Calculated properties

DFT (r2SCAN) run on monoclinic Rh4Ge3As (No. 6) finished: V/N = 15.2 A^3/atom